First-principles data

We ran HSE06@PBE on Cd₆S₅Se [P3m1, #156] (+1.6% biaxial strain parallel to (101̄0)) and found that its theoretical min. direct gap is 1.532 eV. We ran DFT-LDA on molybdenite (molybdenum disulfide) [P6₃/mmc, #194] (at a pressure of 1 GPa) and found that its theoretical min. direct gap is 1.781 eV.